Task: estimate the LAK on r²SCAN geometries result for a Ga atom (bonded to 5 O; 3.66 Å from the defect) at interstitial H (charge +1; as a hydroxyl; nearest metals Ga at 2.4 Å, In at 2.6 Å, In at 2.7 Å, In at 3.0 Å and Ga at 3.1 Å) in amorphous In-Ga oxide (In:Ga = 1:2) (remark: such values missed their lab check; a learned potential made the glass).
Answer: quadrupole coupling C_Q of ⁷¹Ga 23.2 MHz

Q: What does r²SCAN with semicore states give for a Ga atom (bonded to 4 O at 1.82 to 1.99 Å) in a-Ga2O3 (non-defective cell, melt-quench realization 5) (remark: such values missed their lab check; a learned potential made the glass)?
A: The quadrupole coupling C_Q of ⁷¹Ga is 22.9 MHz.

Q: What does LAK on r²SCAN geometries give for a Ga atom (bonded to 5 O at 1.88 to 2.08 Å) in amorphous In-Ga mixed oxide with a molar In-to-Ga ratio of 1:5 (non-defective cell, melt-quench realization 7) (remark: such values missed their lab check; a learned potential made the glass)?
A: The quadrupole coupling C_Q of ⁷¹Ga is -9.0 MHz.

Task: estimate the r²SCAN result for a Ga atom (bonded to 4 O; 3.47 Å from the defect) at an O vacancy (charge +2; the missing O was bonded to 2 Ga and 1 Zn; nearest metals Ga at 1.6 Å, Ga at 2.4 Å, Zn at 2.7 Å, Ga at 3.0 Å and Ga at 3.5 Å) in amorphous 1:4:1 indium-gallium-zinc oxide (remark: such values missed their lab check; a learned potential made the glass; includes a lasting rearrangement of the glass).
Answer: quadrupole coupling C_Q of ⁷¹Ga -15.6 MHz and field-gradient asymmetry η 0.79

Q: What does HSE06 on r²SCAN geometries give for a Ga atom (with a share of the trapped electrons; neighbours O at 1.88, 1.89 and 1.95 Å; nearest metal Ga at 2.62 Å; 1.5 Å from the defect) at an O vacancy (charge 0; the missing O was bonded to 2 Ga and 1 Zn; nearest metals Ga at 1.5 Å, Ga at 1.5 Å, Zn at 2.3 Å, Ga at 2.9 Å and Ga at 3.3 Å) in amorphous Ga-Zn mixed oxide with a molar Ga-to-Zn ratio of 2:1 (remark: such values missed their lab check; a learned potential made the glass)?
A: The quadrupole coupling C_Q of ⁷¹Ga is 18.4 MHz and the field-gradient asymmetry η is 0.77.

Q: What does LAK on r²SCAN geometries give for a Ga atom (bonded to 5 O at 1.82 to 2.25 Å) in amorphous Ga-Zn mixed oxide with a molar Ga-to-Zn ratio of 5:1 (non-defective cell, melt-quench realization 8) (remark: such values missed their lab check; a learned potential made the glass)?
A: The quadrupole coupling C_Q of ⁷¹Ga is -25.2 MHz.

Task: estimate the LAK on r²SCAN geometries result for a Ga atom (bonded to 4 O at 1.80 to 1.89 Å) in amorphous Ga-Zn oxide (Ga:Zn = 1:1) (defect-free, quenched sample 5) (remark: such values missed their lab check; a learned potential made the glass).
Answer: quadrupole coupling C_Q of ⁷¹Ga -18.7 MHz

Q: What does HSE06 on r²SCAN geometries give for a Ga atom (with a share of the trapped electrons; neighbours O at 1.88, 1.90 and 1.94 Å; nearest metal In at 2.86 Å; 1.31 Å from the defect) at an O vacancy (charge 0; the missing O was bonded to 2 In and 2 Ga; nearest metals Ga at 1.3 Å, In at 1.9 Å, In at 2.2 Å, Ga at 2.6 Å and Ga at 3.6 Å) in amorphous In-Ga mixed oxide with a molar In-to-Ga ratio of 1:1 (remark: such values missed their lab check; a learned potential made the glass)?
A: The quadrupole coupling C_Q of ⁷¹Ga is -16.8 MHz and the field-gradient asymmetry η is 0.61.